DFT results

* hydroxylated monoclinic ZrO2 (-111) with terminal OH, bridging OH and H2O densities of 2.3, 2.3 and 2.3 nm⁻² respectively, reaction O-H* + TiCl4 → O-TiCl3* + HCl (first ligand exchange), lateral cell size 1.33 nm²: r2SCAN+rVV10 (remark: other bonds change too) highest occupied level of the slab relative to the vacuum level after the reaction and removal of any gaseous product -7.39 eV, energy of the slab's lowest unoccupied state relative to the vacuum level after reaction and removal of any gas-phase product -4.09 eV, μ_after − μ_before for the surface in this step (per cell, outward component, without any gaseous product) -0.56 e Å
* amorphous In-Ga-Zn oxide (In:Ga:Zn = 1:3:6), O atom (bonded to 2 Ga and 1 Zn; 3.15 Å from the defect) at an O vacancy holding two H (charge +2; as one H on metal and a hydroxyl; the missing O was bonded to 2 Ga and 1 Zn; nearest metals Ga at 1.8 Å, Ga at 1.9 Å, Zn at 2.6 Å, Zn at 3.2 Å and Ga at 3.4 Å): LAK on r2SCAN geometries (remark: such values missed their lab check; a learned potential made the glass) ¹⁷O quadrupole coupling C_Q (eQV_zz/h) 3.79 MHz